DFT results

We ran r2SCAN on a Zn atom (bonded to 4 O; 2.36 Å from the defect) at interstitial H (charge -1; as a hydroxyl; nearest metals Zn at 2.4 Å, Ga at 2.4 Å, Ga at 2.5 Å, Ga at 2.6 Å and In at 2.7 Å) in reduced-density amorphous InGaZnO4 (ρ = 5.53 g cm⁻³) (remark: such values missed their lab check; a learned potential made the glass; metals trap two of the electrons, and in HSE06 such forms are almost never as stable as charge +1; includes a lasting rearrangement of the glass) and found that its ⁶⁷Zn quadrupolar coupling constant C_Q is 15.2 MHz and its EFG asymmetry parameter η is 0.64.